Calculated properties

[the study of doping limits (r2SCAN, against HSE06's band edges)] ZnCdO2 in P41212: n-type Fermi-level limit below EC = -1.78 eV, p-type pinning energy relative to the VBM = 0.58 eV
[the study of doping limits (r2SCAN+rVV10, against HSE06's band edges)] Hg2MgSe3 in Imm2: n-type Fermi-level limit below EC = -0.49 eV, p-type pinning energy relative to the VBM = 0.13 eV
[the study of doping limits (r2SCAN, against HSE06's band edges)] ZnMg2O3 in P-3m1: n-type Fermi-level limit below EC = 1.02 eV, p-type pinning energy relative to the VBM = 0.54 eV
[the study of doping limits (r2SCAN+rVV10, against HSE06's band edges)] AlRbTe2 in C2/c: n-type Fermi-level limit below EC = 0.57 eV
[the study of doping limits (r2SCAN, against HSE06's band edges)] Sn2K2O3 in C2/m: n-type Fermi-level limit below EC = -0.08 eV
[the study of doping limits (r2SCAN, against HSE06's band edges)] LiRb7Si8 in Pa-3: n-type Fermi-level limit below EC = 0.02 eV
[the study of doping limits (r2SCAN, against HSE06's band edges)] BeZnSe2 in Pmn21: n-type Fermi-level limit below EC = 0.83 eV
[the study of doping limits (r2SCAN, against HSE06's band edges)] Ca11Al14O32 in C2: n-type Fermi-level limit below EC = -0.97 eV, p-type pinning energy relative to the VBM = 2.53 eV